Computed values

RuO2 (space group No. 87) by r2SCAN => shear modulus G 38 GPa, Young modulus 102 GPa
Mo2Tc2C3 (space group No. 187) by r2SCAN => shear modulus G 236 GPa, Young modulus 582 GPa
Li4Mn2V3Sb3O16 (space group No. 8) by r2SCAN+U => shear modulus G 51 GPa, Young modulus 133 GPa
LuZrGa4 (space group I-4m2) by r2SCAN => shear modulus G 63 GPa, Young modulus 152 GPa
TaSe3 (space group No. 11) by r2SCAN+D4 => shear modulus G 25 GPa, Young modulus 63 GPa
InNb3O8 (space group No. 2) by r2SCAN+rVV10 => shear modulus G 20 GPa, Young modulus 53 GPa
CsTi2Ru4As2 (space group I4/mmm) by r2SCAN => shear modulus G 42 GPa, Young modulus 102 GPa
Hf3TaNi4InSn3 (space group No. 115) by r2SCAN => shear modulus G 85 GPa, Young modulus 214 GPa
AgCuZnSnSe4 (space group I-4) by r2SCAN+rVV10 => shear modulus G 20 GPa, Young modulus 54 GPa
Rb3Er2SbS6 (space group No. 12) by r2SCAN => shear modulus G 28 GPa, Young modulus 71 GPa
Ga2GeS (space group No. 122) by r2SCAN => shear modulus G 38 GPa, Young modulus 96 GPa
Na2CuIn3Hf3S12 (space group No. 2) by r2SCAN+rVV10 => shear modulus G 27 GPa, Young modulus 68 GPa
Zr6AuSn2 (space group No. 189) by r2SCAN+rVV10 => shear modulus G 56 GPa, Young modulus 146 GPa
LaY2Al3O9 (space group No. 62) by r2SCAN => shear modulus G 123 GPa, Young modulus 307 GPa
Ho3Sb5O12 (space group I-43m) by r2SCAN => shear modulus G 48 GPa, Young modulus 119 GPa
KCuHfSe3 (space group No. 11) by r2SCAN => shear modulus G 21 GPa, Young modulus 52 GPa
tetragonal inverse spinel Mg2SnO4 by r2SCAN+rVV10 => shear modulus G 75 GPa, Young modulus 192 GPa
Pd4B (space group P63/mmc) by r2SCAN => shear modulus G 42 GPa, Young modulus 118 GPa
CoSn (space group No. 194) by r2SCAN => shear modulus G 58 GPa, Young modulus 148 GPa
Ta5Ge3 (space group No. 140) by r2SCAN => shear modulus G 119 GPa, Young modulus 302 GPa
LiCuAl (space group P3m1) by r2SCAN => shear modulus G 58.4 GPa, Young modulus 141 GPa
ZrGeO4 (space group I41/amd) by r2SCAN => shear modulus G 89 GPa, Young modulus 235 GPa
CaZn2MnN16H32Cl8 (space group No. 10) by r2SCAN+rVV10 => shear modulus G 13 GPa, Young modulus 35 GPa
Ca5Zn7Mo6O30 (space group P1) by r2SCAN => shear modulus G 30 GPa
W3B (space group No. 63) by r2SCAN => shear modulus G 139 GPa, Young modulus 365 GPa
Hf5Tl2B8 (space group No. 187) by r2SCAN => shear modulus G 102 GPa, Young modulus 254 GPa
ScNb2C3 (space group No. 164) by r2SCAN => shear modulus G 194 GPa, Young modulus 466 GPa
NaTiW3Si8N16 (space group No. 187) by r2SCAN => shear modulus G 58 GPa, Young modulus 147 GPa
K4Nb9O16 (space group No. 42) by LDA => shear modulus G 75 GPa, Young modulus 193 GPa
ThOF2 (space group No. 165) by r2SCAN+rVV10 => shear modulus G 70 GPa, Young modulus 185 GPa
NiGe (space group P213) by r2SCAN => shear modulus G 40 GPa, Young modulus 110 GPa
K4SnF3 (space group No. 217) by r2SCAN => shear modulus G 12 GPa, Young modulus 32 GPa